Calculated properties

| compound | symmetry | system | theory | remark | formation energy [eV per atom] | expt. |
|---|---|---|---|---|---|---|
| AlNbF$_{8}$ | Amm2, No. 38 | - | r2SCAN+D3(BJ) | - | -3.4 | - |
| Hf$_{4}$Pt$_{4}$AlInSb$_{2}$ | I$\bar{4}$, No. 82 | - | PBEsol | - | -1.0 | - |
| SnSi$_{4}$C$_{5}$ | Cm, No. 8 | - | rev-vdW-DF2 | doubtful: it includes the strain energy of another functional's geometry | 0.0 | - |
| Cr$_{4}$Mo$_{3}$ | C2/m, No. 12 | - | PET-OMat-S (machine-learned potential) | - | 0.1 | - |
| Ag$_{2}$LiSbSe$_{4}$ | I$\bar{4}$2m, No. 121 | - | HSE06 | - | -0.4 | - |
| Ti5Mg2 | C2/m | - | PBEsol | - | 0.2 | - |
| SrAg$_{2}$GeS$_{2}$Se$_{2}$ | P1, No. 1 | P1 order with 56% unlike pairs | PET-OMAD-S (machine-learned potential) | - | -0.7 | - |
| Pd$_{2}$Ni$_{2}$GeSi | P4mm, No. 99 | - | rSCAN | doubtful: it includes the strain energy of another functional's geometry | -0.6 | - |
| BaIn$_{4}$Bi$_{2}$ | C2/m, No. 12 | - | PBEsol | - | -0.3 | - |
| CoNiW$_{2}$P$_{4}$ | P$\bar{3}$m1, No. 164 | - | r2SCAN | - | -0.5 | - |
| PtCoNi | P3m1 | - | r2SCAN | - | 0.0 | - |
| SbGaH$_{6}$ | Fm$\bar{3}$m, No. 225 | - | PBEsol | - | 0.3 | - |
| KB$_{2}$SbO$_{6}$ | R$\bar{3}$, No. 148 | - | HSE06 | - | -2.1 | - |
| TiNi$_{4}$Si$_{5}$ | P4/mmm, No. 123 | - | PBEsol | - | -0.4 | - |
| Ca$_{2}$Cu$_{2}$PAs | P$\bar{6}$m2, No. 187 | - | PBEsol | - | -0.9 | - |
| C$_{2}$As$_{2}$Te$_{3}$ | Pnma, No. 62 | - | rVV10 | - | 0.9 | - |
| Ni$_{2}$AgIn$_{2}$ | P3m1, No. 156 | - | r2SCAN | doubtful: it includes the strain energy of another functional's geometry | -0.1 | - |
| In$_{2}$HfBr$_{5}$I | I4mm, No. 107 | - | SCAN | doubtful: it includes the strain energy of another functional's geometry | -1.3 | - |
| BaIn6Pb2 | P4/mmm | - | r2SCAN+SOC | - | -0.2 | - |
| HfSnO$_{4}$ | P4/nmm, No. 129 | - | WC | doubtful: it includes the strain energy of another functional's geometry | -2.6 | - |
| YCdAl$_{4}$ | F$\bar{4}$3m, No. 216 | - | HSE06 | doubtful: it includes the strain energy of another functional's geometry | -0.2 | - |
| IrPtAg$_{3}$Al$_{5}$ | P4mm, No. 99 | - | PBEsol | - | -0.4 | - |
| Lu4Si3GeO14 | R-3m | - | LDA | doubtful: it includes the strain energy of another functional's geometry | -3.4 | - |
| Cu3SbTe4 | P-43m | - | MACE-MPA-0 (machine-learned potential) | - | -0.1 | - |
| PtSn$_{4}$ | P3$_{1}$21, No. 152 | - | PBEsol | - | -0.3 | - |
| Zr3TiSb4 | P-3m1 | - | PBEsol | - | -0.6 | - |
| CaO2 | I4/mmm | - | LDA | - | -2.2 | formation enthalpy -157.5 kcal/mol, or -2.277 eV/atom |
| YCo2NiGa4 | R-3m | - | PBEsol | - | -0.4 | - |
| C$_{18}$H$_{14}$N$_{2}$O$_{2}$S$_{2}$ | P2$_{1}$/c, No. 14 | - | SevenNet-0+D3(BJ) (machine-learned potential) | - | -0.1 | - |
| HgGa$_{4}$P$_{4}$Te | R3m, No. 160 | - | r2SCAN | - | -0.4 | - |
| ScIn$_{3}$S$_{6}$ | R32, No. 155 | R32 order with 50% unlike pairs | HSE06 | - | -1.0 | - |
| Mg4Ta2Pd3Pt3 | P4/mmm | - | PBEsol | - | -0.7 | - |